Relaxed structures from a DFT study of a Si vacancy near the interface of Hf0.5Zr0.5O2/SiO2 on Si(001)

They can include metastable forms and reference structures, such as a clean host or a free molecule. Learned potentials proposed many of the starting structures, and made any amorphous part.

A periodic cell (H4Hf17O130Si121Zr16, charge -1, net moment 1 μB), relaxed in r2SCAN:
288
Lattice="10.8885 0 0 0 10.8885 0 1.0861 -0.355 38.0228" pbc="T T T"
O 2.86 2.748 0.114
O 8.323 8.126 0.173
Si 4.04 3.871 0.295
Si 9.467 9.281 0.273
Si 1.606 1.748 0.426
Si 2.016 7.069 0.399
Si 4.114 9.405 0.435
Si 7.215 6.982 0.511
Si 7.519 1.81 0.583
Si 9.194 3.59 0.611
Si 2.838 0.074 1.63
Si 0.248 8.166 1.555
Si 8.492 0.032 1.727
Si 5.681 2.792 1.661
Si 3.04 5.478 1.734
Si 8.333 5.401 1.808
Si 5.645 8.207 1.753
Si 0.116 2.781 1.861
Si 4.28 1.401 3.002
Si 9.802 6.812 3.022
Si 1.534 9.555 3.008
Si 1.572 4.173 3.089
Si 4.354 6.819 3.144
Si 7.044 9.586 3.062
Si 9.796 1.31 3.205
Si 6.943 4.114 3.161
Si 5.631 0.031 4.404
Si 2.946 2.775 4.411
Si 2.916 8.217 4.39
Si 8.404 8.174 4.389
Si 0.264 -0.031 4.515
Si 8.362 2.719 4.457
Si 0.244 5.513 4.47
Si 5.669 5.476 4.537
Si 1.619 1.393 5.811
Si 6.987 1.373 5.796
Si 9.747 4.111 5.794
Si 4.252 4.152 5.841
Si 1.626 6.854 5.814
Si 7.028 6.876 5.828
Si 4.316 9.516 5.787
Si 9.736 9.513 5.811
Si 8.33 -0.026 7.139
Si 5.633 2.756 7.139
Si 2.973 0.013 7.159
Si 0.257 2.781 7.161
Si 8.382 5.478 7.161
Si 3.125 5.701 7.227
Si 5.464 7.994 7.207
Si 0.222 8.164 7.162
Si 1.668 4.23 8.443
Si 6.932 9.46 8.442
Si 4.32 1.391 8.528
Si 9.719 1.375 8.457
Si 6.94 4.161 8.502
Si 9.748 6.82 8.541
Si 1.634 9.479 8.503
Si 5.696 0.003 9.847
Si 11.075 -0.027 9.822
Si 8.329 2.737 9.848
Si 2.959 2.821 9.822
Si 5.554 5.54 9.867
Si 11.126 5.453 9.868
Si 3.017 8.09 9.87
Si 8.341 8.19 9.857
Si 1.57 1.396 11.055
Si 9.695 4.099 11.178
Si 1.59 6.827 11.229
Si 6.972 6.826 11.213
Si 4.357 9.517 11.187
Si 9.697 9.541 11.25
Si 7.019 1.358 11.27
Si 4.32 4.127 11.273
Si 2.961 0.085 12.39
Si 11.063 2.662 12.429
Si 2.957 5.513 12.621
Si 8.34 5.468 12.563
Si 5.687 8.192 12.645
Si 11.098 8.184 12.58
Si 8.33 -0.027 12.694
Si 5.676 2.729 12.653
Si 1.522 4.042 13.726
Si 1.662 9.616 13.748
Si 4.275 1.312 13.925
Si 9.785 1.337 13.931
Si 9.723 6.824 13.936
Si 7.014 4.127 14.02
Si 4.251 6.923 14.054
Si 7.002 9.497 14.166
Si 2.623 2.515 15.071
Si 10.929 5.191 15.077
Si 0.559 0.195 15.173
Si 8.726 2.984 15.193
Si 3.275 8.778 15.223
Si 5.088 10.408 15.247
Si 5.853 5.772 15.314
Si 8.233 7.854 15.466
O 1.57 1.395 15.642
O 9.839 4.096 15.709
O 7.055 6.771 15.796
H 0.83 5.821 16.162
O 3.072 3.321 16.419
O 8.164 2.219 16.532
O 11.196 10.26 16.582
H 5.347 -0.044 16.651
O 5.119 5.399 16.73
O 2.487 8.658 16.7
O 8.904 8.115 16.962
Si 1.283 9.371 17.542
Si 7.862 2.736 18.029
Si 2.593 3.389 17.957
O 6.475 3.566 17.965
O 10.025 5.931 18
O 1.067 3.986 18.074
Si 5.305 4.666 18.141
Si 9.783 7.524 18.195
O 11.222 8.261 18.245
O 9.227 3.488 18.533
O 2.669 1.914 18.597
Si 10.506 4.512 18.635
O 3.818 4.223 18.654
O 1.968 10.265 18.712
O 7.475 1.512 18.989
O 5.916 5.611 19.316
Si 2.062 0.766 19.537
O 9.003 7.757 19.637
O 11.445 1.27 19.914
O 6.647 10.104 20.008
O 10.751 4.771 20.212
Si 7.526 0.571 20.283
O 9.115 0.256 20.49
Si 6.378 5.229 20.821
O 2.927 0.599 20.893
Si 10.384 1.036 21.082
O 7.834 4.593 21.092
Si 9.21 8.024 21.225
Hf 6.001 8.824 21.334
O 5.302 4.178 21.472
O 6.365 6.699 21.532
O 10.399 8.978 21.568
O 7.066 1.246 21.671
O 3.275 5.772 21.71
Zr 9.742 4.492 21.82
O 10.034 2.427 21.915
O 4.148 8.256 21.941
O 9.354 6.628 22.101
O 7.871 8.611 22.053
O 2.866 3.158 22.197
Si 3.908 4.377 22.233
O 1.554 7.685 22.2
O 11.037 0.299 22.376
Si 3.026 7.193 22.422
O 5.41 10.295 22.608
Hf 3.154 1.057 22.798
O 11.317 4.81 23.175
Zr 0.69 9.239 23.152
O 2.583 9.985 23.314
Zr 7.601 6.657 23.364
Hf 6.589 0.874 23.565
O 4.901 1.958 23.61
O 1.606 1.829 23.772
O 3.855 4.602 23.895
O 6.473 5.03 23.857
Hf 10.443 1.562 23.982
O 8.421 1.982 24.034
O 8.872 4.888 23.967
O 3.349 7.206 24.095
O 5.886 7.629 24.097
Hf 1.86 3.838 24.213
Zr 4.442 9.215 24.168
O 11.485 7.843 24.727
Zr 10.443 6.032 24.785
O 8.739 7.475 24.839
O 10.632 10.647 24.796
O 6.262 10.167 24.922
Hf 5.046 5.942 25.03
O 3.725 0.334 25.117
Zr 7.527 3.631 25.066
O 10.999 3.09 25.302
O 1.407 5.482 25.51
O 6.587 1.694 25.579
Zr 4.547 2.22 25.784
O 2.707 3.027 25.956
O 5.597 4.041 25.976
Hf 2.159 7.325 26.071
O 3.718 8.769 26.09
O 6.718 6.284 26.365
O 3.779 6.049 26.568
O 8.635 9.755 26.589
O 9.796 6.002 26.666
Zr 6.832 -0.242 26.809
Hf 8.313 7.591 26.844
Hf 10.538 10.448 26.846
O 1.469 0.793 26.92
O 1.276 9.128 26.935
O 8.007 3.755 26.971
Zr 3.033 10.477 26.975
O 9.941 1.478 27.115
Hf 0.932 2.731 27.209
O 4.726 0.885 27.406
O 6.522 8.802 27.625
Zr 6.503 4.931 27.947
O 1.896 6.875 28.108
O 9.963 7.927 28.114
O 7.296 1.142 28.243
O 10.4 3.931 28.267
O 2.247 3.763 28.395
Hf 8.888 2.514 28.466
O 4.908 3.654 28.49
Zr 3.36 5.473 28.566
O 8.029 6.182 28.612
Hf 9.961 5.867 28.835
O 5.218 6.406 28.923
O 10.612 10.341 28.938
O 2.778 9.709 28.962
Zr 11.714 8.518 29.066
Zr 5.617 1.884 29.276
O 0.91 1.871 29.43
O 7.3 3.474 29.476
Hf 5.779 8.334 29.466
O 5.422 10.474 29.724
O 3.732 1.501 29.957
O 11.079 6.929 30.206
Hf 2.352 2.957 30.287
O 9.257 1.884 30.356
O 2.913 5.089 30.457
O 7.384 8.199 30.46
Hf 3.62 10.364 30.604
Zr 10.887 0.493 30.677
O 9.548 4.686 30.805
O 4.421 8.473 30.974
O 0.901 9.365 30.986
O 5.835 2.528 31.327
Zr 7.918 3.26 31.499
O 1.975 0.867 31.683
O 1.041 3.685 31.725
Si 10.572 4.512 32.035
Si 7.714 8.414 32.028
O 3.488 3.359 32.164
O 7.077 4.971 32.157
Hf 11.168 7.869 32.246
O 2.399 7.217 32.342
O 9.176 7.856 32.287
O 9.879 0.126 32.393
O 7.47 9.966 32.384
Si 4.831 2.602 32.613
Zr 2.514 5.178 32.574
O 7.785 1.712 32.719
O 11.223 5.817 32.716
O 3.215 9.842 32.773
O 6.506 7.615 32.861
Si 8.398 0.257 33.026
O 4.282 1.109 32.976
Hf 4.061 7.96 33.048
Si 2.762 0.482 33.08
O 9.752 3.604 33.14
O 4.737 5.96 33.05
Si 6.385 5.962 33.198
O 5.443 3.33 33.935
O 11.195 8.735 34.02
O 1.936 0.785 34.396
O 2.442 5.23 34.527
O 8.236 0.072 34.642
O 7.197 5.846 34.602
Si 9.984 3.447 34.809
O 3.413 7.645 34.899
O 11.513 2.89 35.129
O 8.787 2.515 35.32
O 9.262 7.479 35.32
O 3.485 2.56 35.394
O 9.644 4.923 35.356
Si 1.96 1.964 35.529
Si 5.113 2.82 35.473
Si 10.752 8.162 35.461
O 6.196 1.59 35.612
Si 8.496 6.072 35.574
Si 2.446 6.489 35.553
Si 7.806 1.257 35.661
O 11.822 7.002 35.815
O 5.443 3.836 36.7
O 10.811 9.25 36.688
O 1.873 1.284 36.99
O 2.88 5.924 37.005
O 7.881 6.003 37.069
O 8.17 0.804 37.151
H 5.841 9.623 37.241
H 10.755 3.638 37.292
O 4.118 7.915 37.965

A periodic cell (H4Hf17O130Si121Zr16), relaxed in r2SCAN:
288
Lattice="10.8885 0 0 0 10.8885 0 1.0861 -0.355 38.0228" pbc="T T T"
O 2.856 2.764 0.137
O 8.313 8.141 0.19
Si 4.043 3.879 0.283
Si 9.464 9.288 0.258
Si 1.602 1.759 0.416
Si 2.012 7.074 0.387
Si 4.111 9.418 0.428
Si 7.217 6.983 0.501
Si 7.525 1.811 0.562
Si 9.204 3.594 0.593
Si 0.239 8.173 1.543
Si 2.835 0.092 1.622
Si 5.687 2.789 1.642
Si 8.499 0.041 1.72
Si 3.039 5.484 1.723
Si 5.645 8.214 1.74
Si 8.351 5.402 1.794
Si 0.113 2.784 1.861
Si 4.282 1.411 2.998
Si 9.809 6.817 3.022
Si 1.512 9.58 2.98
Si 7.045 9.593 3.048
Si 6.967 4.099 3.131
Si 1.573 4.179 3.08
Si 4.352 6.828 3.122
Si 9.795 1.316 3.204
Si 2.895 8.239 4.334
Si 5.642 0.042 4.394
Si 2.939 2.782 4.41
Si 8.406 8.189 4.382
Si 0.259 -0.02 4.517
Si 8.37 2.72 4.462
Si 0.249 5.511 4.473
Si 5.685 5.463 4.478
Si 4.266 9.542 5.737
Si 1.617 1.403 5.816
Si 6.987 1.377 5.802
Si 9.749 4.118 5.804
Si 4.294 4.156 5.809
Si 7.037 6.835 5.785
Si 1.625 6.903 5.785
Si 9.734 9.518 5.815
Si 8.297 -0.053 7.142
Si 3.232 5.809 7.129
Si 5.386 7.937 7.069
Si 2.963 0.015 7.171
Si 0.288 2.819 7.167
Si 5.639 2.765 7.152
Si 8.373 5.476 7.178
Si 0.224 8.175 7.173
Si 4.319 1.395 8.53
Si 9.717 1.375 8.463
Si 6.904 4.194 8.528
Si 1.742 4.306 8.461
Si 9.747 6.824 8.543
Si 1.665 9.449 8.523
Si 6.864 9.398 8.461
Si 11.081 -0.037 9.833
Si 2.974 2.834 9.833
Si 5.677 -0.007 9.856
Si 8.319 2.744 9.862
Si 11.138 5.47 9.876
Si 5.486 5.582 9.912
Si 3.072 8.033 9.903
Si 8.323 8.17 9.867
Si 1.566 1.405 11.053
Si 9.703 4.099 11.179
Si 6.962 6.819 11.242
Si 4.355 9.512 11.215
Si 7.019 1.348 11.274
Si 4.318 4.119 11.313
Si 1.593 6.826 11.256
Si 9.684 9.54 11.251
Si 2.947 0.089 12.399
Si 11.061 2.66 12.438
Si 8.341 5.453 12.578
Si 11.089 8.19 12.589
Si 8.326 -0.032 12.708
Si 5.683 2.715 12.672
Si 2.949 5.505 12.653
Si 5.691 8.197 12.675
Si 1.512 4.036 13.745
Si 1.651 9.62 13.756
Si 4.269 1.306 13.934
Si 9.784 1.334 13.937
Si 9.719 6.821 13.941
Si 7.014 4.116 14.038
Si 4.247 6.924 14.069
Si 7.003 9.5 14.192
Si 2.618 2.513 15.088
Si 10.924 5.191 15.094
Si 0.55 0.191 15.19
Si 8.725 2.973 15.213
Si 3.266 8.78 15.236
Si 5.846 5.769 15.329
Si 5.082 10.41 15.263
Si 8.235 7.851 15.482
O 1.565 1.389 15.645
O 9.832 4.095 15.71
O 7.057 6.765 15.788
H 0.829 5.828 16.169
O 3.072 3.32 16.425
O 8.178 2.194 16.543
O 11.187 10.253 16.589
H 5.335 -0.033 16.664
O 5.104 5.41 16.736
O 2.475 8.657 16.7
O 8.909 8.107 16.967
Si 1.277 9.368 17.559
O 6.485 3.578 17.915
Si 7.861 2.734 18.038
Si 2.594 3.383 17.97
O 10.027 5.922 17.994
O 1.069 3.983 18.073
Si 5.309 4.663 18.146
Si 9.782 7.512 18.209
O 11.22 8.252 18.249
O 9.231 3.482 18.529
O 2.671 1.904 18.592
Si 10.508 4.507 18.647
O 3.825 4.214 18.656
O 1.968 10.265 18.715
O 7.441 1.53 19.003
O 5.929 5.6 19.314
Si 2.067 0.765 19.549
O 8.996 7.746 19.639
O 11.452 1.272 19.919
O 6.646 10.103 20.005
O 10.754 4.771 20.216
Si 7.522 0.569 20.286
O 9.117 0.266 20.458
Si 6.384 5.229 20.827
O 2.936 0.594 20.897
Si 10.38 1.037 21.08
O 7.839 4.59 21.088
Si 9.211 8.024 21.228
Hf 6.001 8.829 21.343
O 5.305 4.178 21.471
O 6.372 6.702 21.527
O 10.407 8.976 21.547
O 7.08 1.234 21.681
O 3.278 5.769 21.707
Zr 9.743 4.492 21.831
O 10.03 2.428 21.91
O 4.148 8.254 21.934
O 9.355 6.629 22.102
O 7.876 8.617 22.055
O 2.873 3.154 22.197
Si 3.912 4.375 22.234
O 1.555 7.682 22.194
O 11.019 0.293 22.375
Si 3.027 7.191 22.419
O 5.401 10.301 22.611
Hf 3.163 1.055 22.807
Zr 0.689 9.235 23.145
O 11.32 4.81 23.174
O 2.578 9.983 23.312
Zr 7.603 6.663 23.369
Hf 6.591 0.871 23.575
O 4.908 1.963 23.616
O 1.604 1.825 23.765
O 3.856 4.602 23.894
O 6.476 5.034 23.854
Hf 10.442 1.559 23.983
O 8.421 1.984 24.036
O 8.874 4.887 23.964
O 3.35 7.206 24.092
O 5.886 7.632 24.091
Hf 1.862 3.835 24.212
Zr 4.439 9.214 24.168
O 11.487 7.841 24.722
Zr 10.445 6.03 24.787
O 8.742 7.476 24.84
O 10.633 10.644 24.795
O 6.261 10.164 24.925
Hf 5.047 5.943 25.028
O 3.724 0.336 25.11
Zr 7.528 3.631 25.064
O 11.001 3.09 25.299
O 1.409 5.48 25.51
O 6.591 1.691 25.586
Zr 4.55 2.223 25.788
O 2.708 3.025 25.954
O 5.599 4.042 25.972
Hf 2.159 7.324 26.068
O 3.718 8.769 26.088
O 6.72 6.283 26.362
O 3.781 6.049 26.568
O 8.634 9.754 26.59
O 9.798 6 26.667
Zr 6.831 -0.246 26.812
Hf 8.313 7.591 26.845
Hf 10.537 10.448 26.843
O 1.468 0.793 26.92
O 1.274 9.126 26.932
O 8.007 3.753 26.971
Zr 3.032 10.477 26.97
O 9.942 1.478 27.113
Hf 0.931 2.731 27.205
O 4.725 0.881 27.406
O 6.525 8.795 27.626
Zr 6.503 4.93 27.944
O 1.892 6.871 28.106
O 9.963 7.925 28.115
O 7.297 1.138 28.247
O 10.4 3.928 28.268
O 2.247 3.76 28.395
Hf 8.887 2.512 28.463
O 4.908 3.646 28.482
Zr 3.358 5.472 28.561
O 8.029 6.179 28.611
Hf 9.961 5.865 28.832
O 5.216 6.401 28.923
O 10.613 10.34 28.937
O 2.778 9.703 28.956
Zr 11.715 8.517 29.061
Zr 5.617 1.88 29.271
O 0.911 1.869 29.433
O 7.298 3.472 29.475
Hf 5.781 8.328 29.463
O 5.419 10.465 29.72
O 3.734 1.497 29.962
O 11.078 6.931 30.209
Hf 2.354 2.953 30.285
O 9.256 1.883 30.357
O 2.916 5.088 30.457
O 7.385 8.193 30.461
Hf 3.617 10.357 30.597
Zr 10.888 0.491 30.673
O 9.547 4.683 30.808
O 4.421 8.467 30.975
O 0.91 9.365 30.983
O 5.837 2.523 31.328
Zr 7.918 3.257 31.492
O 1.977 0.866 31.687
O 1.044 3.686 31.725
Si 10.575 4.512 32.033
Si 7.714 8.415 32.026
O 3.49 3.358 32.167
O 7.082 4.968 32.161
Hf 11.167 7.866 32.232
O 2.399 7.216 32.344
O 9.176 7.861 32.295
O 9.881 0.121 32.392
O 7.466 9.968 32.38
Si 4.833 2.601 32.61
Zr 2.514 5.179 32.565
O 7.79 1.715 32.728
O 11.223 5.817 32.717
O 3.222 9.842 32.776
O 6.508 7.615 32.863
Si 8.399 0.255 33.018
O 4.285 1.114 32.994
Hf 4.065 7.96 33.039
Si 2.767 0.481 33.079
O 9.759 3.603 33.143
O 4.739 5.958 33.053
Si 6.386 5.962 33.195
O 5.447 3.331 33.935
O 11.204 8.728 34.018
O 1.943 0.783 34.401
O 2.438 5.229 34.528
O 8.239 0.067 34.638
O 7.197 5.846 34.605
Si 9.989 3.446 34.803
O 3.418 7.648 34.902
O 11.517 2.892 35.137
O 8.798 2.513 35.332
O 9.267 7.476 35.333
O 3.491 2.561 35.413
O 9.648 4.919 35.365
Si 1.964 1.967 35.522
Si 5.118 2.82 35.465
Si 2.449 6.492 35.541
Si 10.758 8.159 35.452
Si 7.813 1.254 35.649
O 6.203 1.594 35.624
Si 8.499 6.068 35.566
O 11.829 7.008 35.836
O 5.447 3.837 36.7
O 10.807 9.254 36.683
O 1.871 1.292 36.993
O 2.887 5.927 37.002
O 8.177 0.792 37.144
O 7.887 5.998 37.07
H 5.834 9.639 37.236
H 10.791 3.643 37.286
O 4.109 7.93 37.98

A periodic cell (H4Hf17O130Si121Zr16), relaxed in r2SCAN:
288
Lattice="10.8885 0 0 0 10.8885 0 1.0861 -0.355 38.0228" pbc="T T T"
O 2.862 2.751 0.127
O 8.338 8.127 0.194
Si 4.041 3.877 0.271
Si 9.476 9.289 0.251
Si 1.601 1.756 0.41
Si 2.021 7.074 0.371
Si 4.113 9.419 0.422
Si 7.224 6.983 0.498
Si 7.524 1.829 0.56
Si 9.204 3.604 0.6
Si 0.258 8.171 1.539
Si 2.829 0.084 1.625
Si 5.688 2.816 1.646
Si 8.507 0.051 1.696
Si 3.037 5.479 1.709
Si 5.65 8.217 1.732
Si 8.34 5.401 1.813
Si 0.117 2.788 1.859
Si 4.277 1.425 2.97
Si 9.825 6.809 3
Si 1.525 9.563 3.002
Si 7.061 9.607 3.016
Si 1.577 4.182 3.076
Si 4.35 6.819 3.105
Si 9.796 1.316 3.196
Si 6.95 4.123 3.171
Si 8.416 8.188 4.345
Si 5.639 0.05 4.353
Si 2.952 2.782 4.404
Si 2.938 8.22 4.374
Si 0.247 -0.037 4.519
Si 8.356 2.71 4.471
Si 0.252 5.519 4.471
Si 5.664 5.517 4.533
Si 4.41 9.477 5.705
Si 6.976 1.341 5.802
Si 1.64 1.369 5.785
Si 4.283 4.145 5.829
Si 9.728 4.135 5.776
Si 1.628 6.883 5.808
Si 6.982 6.989 5.771
Si 9.708 9.5 5.816
Si 3.041 -0.044 7.143
Si 5.648 2.746 7.146
Si 0.223 2.741 7.155
Si 8.327 5.551 7.154
Si 3.092 5.655 7.192
Si 0.216 8.175 7.17
Si 8.19 10.717 7.16
Si 9.649 1.298 8.452
Si 4.33 1.373 8.523
Si 7.004 4.116 8.499
Si 1.644 4.192 8.473
Si 9.746 6.821 8.542
Si 6.727 9.218 8.519
Si 1.599 9.537 8.5
Si 4.59 7.108 8.567
Si 11.052 -0.014 9.815
Si 8.35 2.705 9.838
Si 2.967 2.798 9.829
Si 5.669 -0.03 9.869
Si 11.118 5.449 9.875
Si 5.682 5.487 9.894
Si 8.332 8.145 9.895
Si 2.987 8.221 9.89
Si 1.556 1.397 11.061
Si 9.698 4.08 11.185
Si 1.605 6.825 11.211
Si 7.031 1.337 11.262
Si 4.324 4.12 11.27
Si 7.022 6.792 11.295
Si 9.691 9.543 11.25
Si 4.331 9.571 11.269
Si 2.939 0.122 12.439
Si 11.065 2.662 12.438
Si 5.685 2.723 12.644
Si 8.373 5.437 12.617
Si 2.971 5.52 12.614
Si 11.108 8.179 12.564
Si 8.333 -0.035 12.701
Si 5.686 8.188 12.658
Si 1.535 4.045 13.718
Si 1.648 9.615 13.759
Si 4.283 1.334 13.944
Si 9.79 1.331 13.935
Si 9.759 6.818 13.948
Si 7.019 4.101 14.045
Si 4.254 6.922 14.064
Si 7.006 9.492 14.173
Si 2.63 2.529 15.081
Si 10.955 5.185 15.094
Si 0.556 0.193 15.187
Si 8.737 2.966 15.213
Si 3.27 8.782 15.228
Si 5.09 10.413 15.248
Si 5.854 5.765 15.32
Si 8.248 7.85 15.467
O 1.577 1.396 15.621
O 9.854 4.088 15.694
O 7.074 6.758 15.763
H 0.868 5.794 16.178
O 3.06 3.343 16.42
O 8.203 2.19 16.55
O 11.199 10.271 16.597
H 5.355 -0.044 16.652
O 5.112 5.426 16.733
O 2.487 8.667 16.698
O 8.913 8.11 16.956
Si 1.287 9.376 17.557
O 6.497 3.589 17.892
Si 7.87 2.742 18.035
Si 2.598 3.391 17.969
O 10.033 5.929 17.985
O 1.075 3.99 18.085
Si 5.319 4.669 18.137
Si 9.787 7.519 18.2
O 11.227 8.257 18.24
O 9.236 3.492 18.533
O 2.677 1.907 18.581
Si 10.513 4.519 18.649
O 3.837 4.215 18.65
O 1.978 10.266 18.719
O 7.436 1.548 19.007
O 5.938 5.601 19.309
Si 2.075 0.771 19.545
O 9.002 7.754 19.629
O 0.572 1.279 19.914
O 6.65 10.112 20
O 10.755 4.793 20.217
Si 7.527 0.578 20.282
O 9.123 0.276 20.445
Si 6.386 5.235 20.824
O 2.945 0.606 20.893
Si 10.385 1.046 21.072
O 7.84 4.596 21.089
Si 9.214 8.03 21.22
Hf 6.003 8.838 21.336
O 5.306 4.185 21.467
O 6.372 6.71 21.521
O 10.408 8.984 21.54
O 7.088 1.237 21.681
O 3.28 5.777 21.701
Zr 9.743 4.499 21.829
O 10.034 2.436 21.902
O 4.15 8.262 21.929
O 7.878 8.624 22.046
O 9.356 6.637 22.097
O 2.874 3.162 22.193
Si 3.913 4.383 22.23
O 1.556 7.69 22.188
O 11.02 0.3 22.368
Si 3.029 7.199 22.412
O 5.403 10.31 22.606
Hf 3.166 1.063 22.804
Zr 0.69 9.242 23.139
O 11.322 4.818 23.17
O 2.579 9.991 23.306
Zr 7.605 6.67 23.362
Hf 6.593 0.878 23.573
O 4.911 1.971 23.611
O 1.605 1.832 23.76
O 6.478 5.042 23.848
O 3.858 4.611 23.889
Hf 10.444 1.566 23.976
O 8.424 1.994 24.031
O 8.876 4.896 23.959
O 3.352 7.214 24.086
O 5.888 7.64 24.085
Hf 1.864 3.842 24.207
Zr 4.44 9.221 24.162
O 11.488 7.848 24.716
Zr 10.447 6.038 24.782
O 8.743 7.483 24.834
O 10.633 10.651 24.789
O 6.262 10.17 24.921
Hf 5.049 5.951 25.021
O 3.725 0.344 25.104
Zr 7.53 3.639 25.059
O 11.002 3.096 25.293
O 1.41 5.487 25.506
O 6.593 1.698 25.582
Zr 4.552 2.23 25.784
O 2.71 3.031 25.948
O 5.601 4.05 25.966
Hf 2.161 7.331 26.062
O 3.719 8.776 26.082
O 6.721 6.29 26.357
O 3.782 6.057 26.561
O 8.635 9.761 26.584
O 9.797 6.006 26.661
Zr 6.832 -0.239 26.808
Hf 8.313 7.598 26.839
Hf 10.538 10.455 26.837
O 1.468 0.8 26.913
O 1.275 9.133 26.926
O 8.008 3.76 26.966
Zr 3.032 10.484 26.964
O 9.941 1.484 27.107
Hf 0.93 2.738 27.198
O 4.726 0.886 27.4
O 6.525 8.801 27.62
Zr 6.503 4.936 27.938
O 1.894 6.879 28.1
O 9.964 7.931 28.108
O 7.298 1.144 28.242
O 10.4 3.935 28.262
O 2.247 3.766 28.387
Hf 8.888 2.518 28.458
O 4.909 3.651 28.474
Zr 3.358 5.478 28.553
O 8.028 6.186 28.606
Hf 9.96 5.871 28.826
O 5.217 6.406 28.917
O 2.778 9.711 28.95
O 10.612 10.346 28.931
Zr 11.715 8.523 29.054
Zr 5.617 1.886 29.265
O 0.909 1.874 29.425
O 7.298 3.478 29.47
Hf 5.782 8.334 29.458
O 5.42 10.471 29.714
O 3.734 1.502 29.954
O 11.078 6.936 30.201
Hf 2.353 2.958 30.276
O 9.255 1.888 30.352
O 2.916 5.094 30.449
O 7.386 8.202 30.457
Hf 3.617 10.364 30.59
Zr 10.887 0.497 30.667
O 9.545 4.689 30.801
O 4.421 8.473 30.968
O 0.907 9.37 30.977
O 5.837 2.527 31.321
Zr 7.917 3.261 31.487
O 1.975 0.871 31.68
O 1.043 3.691 31.715
Si 10.574 4.517 32.025
Si 7.714 8.42 32.023
O 3.488 3.363 32.156
O 7.083 4.972 32.159
Hf 11.167 7.87 32.224
O 2.399 7.221 32.334
O 9.176 7.864 32.29
O 9.881 0.127 32.389
O 7.467 9.972 32.383
Si 4.831 2.606 32.601
Zr 2.513 5.183 32.554
O 7.788 1.72 32.723
O 11.223 5.821 32.709
O 3.221 9.846 32.769
O 6.508 7.619 32.858
Si 8.4 0.261 33.017
O 4.282 1.119 32.987
O 4.739 5.963 33.046
Hf 4.065 7.964 33.031
Si 2.764 0.485 33.072
O 9.759 3.606 33.135
Si 6.386 5.966 33.191
O 5.441 3.338 33.926
O 11.205 8.731 34.01
O 1.938 0.787 34.393
O 2.437 5.229 34.516
O 8.242 0.077 34.638
O 7.196 5.853 34.603
Si 9.986 3.452 34.795
O 3.415 7.651 34.893
O 11.51 2.893 35.136
O 8.789 2.527 35.325
O 9.265 7.484 35.327
O 3.485 2.564 35.404
O 9.65 4.927 35.353
Si 10.76 8.16 35.443
Si 1.959 1.969 35.516
Si 5.111 2.824 35.454
Si 2.448 6.492 35.53
Si 7.806 1.266 35.643
O 6.195 1.597 35.61
Si 8.501 6.073 35.559
O 11.827 7.006 35.825
O 5.44 3.841 36.688
O 10.813 9.253 36.676
O 1.868 1.292 36.987
O 2.889 5.926 36.988
O 8.162 0.817 37.144
O 7.897 5.999 37.067
H 5.835 9.653 37.236
H 10.781 3.68 37.297
O 4.12 7.928 37.962
